Crystal, Space group, Method, Result
tetragonal MnLi31O8SeCl15, #99, PBE0, ΔEf -1.87 eV per atom
tetragonal K2CsSiF7, #127, r²SCAN+rVV10, calculated minimum direct energy gap 6.59 eV
rhombohedral Al3CuO6, #148, r²SCAN, G 145 GPa; modulus of elasticity in tension 362 GPa
tetragonal zinc tin nitride (ZnSnN2), #115, HSE, calculated bandgap 1.10 eV
monoclinic Zr3Hf3O10Se2, #7, r²SCAN+rVV10, bulk modulus 188 GPa
orthorhombic Al11Ga4Li5O10N10, #26, HSE, calculated Eg (with SOC) 4.84 eV; signed distance to the hull of all other phases (positive above) 18 meV per atom
hexagonal GeSi7, #186, "the study of doping limits (r²SCAN+rVV10, against HSE06's band edges)", p-type Fermi level limit above Ev -1.53 eV; n-type pinning energy below the CBM -1.20 eV
triclinic Y2Ga3Al3B8O24, #1, HSE, calculated bandgap 7.13 eV